Calculations on ZnSnSe2 (space group Pm) with HSE06@PBE yield a calculated smallest direct gap of 1.571 eV. Calculations on EuAu2CdGe (space group P4/nmm) with PBE+U yield a magnetic moment of 0.00 μB/atom. Calculations on TiRu2Ag (space group Fm-3m) with GGA-PBEsol yield a volume of 14.7 Å³/atom. With r²SCAN, we obtain for GaAlNAs (space group Pmm2) (cell parameters taken from GaAlNSb) a calculated band gap of 0.00 eV. Calculations on MnHg2Ga2 (space group Fmmm) (-3.6% (001) biaxial strain) with MACE-MPA-0 (machine-learned potential) (remark: not the ground state) yield an energy relative to the unstrained cell of 22.74 meV/atom and a mean in-plane stress, positive in tension of -5.107 GPa. Calculations on Pb6SnS7 (space group R-3) (uniaxial strain ε = -1% along [11-20]) with HSE yield a calculated smallest direct gap of 0.533 eV. With SevenNet-0+D3(BJ) (machine-learned potential), we obtain for BiSb3SeTe5 (space group Cm) (+1.6% biaxial strain in the (010) plane) an energy relative to the unstrained cell of 2.651 meV/atom and a mean in-plane stress, positive in tension of 0.817 GPa. With MACE-MPA-0 (machine-learned potential), we obtain for RhCu (space group Pmma) (uniaxial strain ε = +1.2% along [010]) an energy relative to the unstrained cell of 0.925 meV/atom and a uniaxial stress, positive in tension of 1.805 GPa. Calculations on H2SeO4 (space group P2_12_12_1) with r²SCAN+rVV10 yield an electron effective mass of 0.61 m_e. Calculations on NaAlTe2 (space group I4/mcm) (-1% (001) biaxial strain) with PET-OMAD-S (machine-learned potential) yield an energy relative to the unstrained cell of 0.591 meV/atom and a mean in-plane stress, positive in tension of -0.360 GPa. Calculations on MoSiC2 (space group P6_3mc) (P3m1 ordered phase, 50% dissimilar pairs) with GGA-PBE yield a density of states within about 0.4 eV of the Fermi level of 0.510 states/eV per atom and an energy relative to the P3m1 order with 25% unlike pairs of 122.8 meV/atom. Calculations on TiSiC2 (space group P3m1) with LDA (remark: doubtful) yield a mean electronic relative permittivity of 13.04 and a long-wavelength refractive index (mean over directions) of 3.611.